First-principles data

compound, case, functional, remark, co-adsorption energy of both molecules before reaction (negative if bound) [eV], reaction energy (from the separated reactants to the separated products) [eV], "reaction energy (from the separated reactants to the separated products, at the best site found) [eV]", "reaction energy (from the separated reactants to the adsorbed products, before desorption) [eV]", desorption energy of both gaseous products [eV]
"SiO₂(101) (α-cristobalite, 4.9 single silanols/nm²)", "reaction O-Ta(NMe2)4* + H2O + H2O → O-Ta(NMe2)3(OH)* + HNMe2 + H2O (co-reactant's ligand exchange; following O-H* + Ta(NMe2)5 → O-Ta(NMe2)4* + HNMe2; the grafted Ta is bonded to one O of the surface), 1.63 nm² supercell", RPBE//r²SCAN+rVV10, not checked against measurements, -0.58, -0.90, -1.05, -0.56, -0.33